With HSE06+D3, we obtain for Pt2P8IF23 in Cm a heat of formation of -2.29 eV atom⁻¹.
Calculations on a (01-13)-oriented surface of Ti3Al2N4 in P-3m1 with the study of adsorption in HSE06 (starting from r2SCAN's structures) yield a HSE06 adsorption energy of Cl of -1.90 eV, an E_ads of OH (HSE06) of -1.32 eV and a difference in adsorption energy (Cl minus OH) at the HSE06 level of -0.58 eV.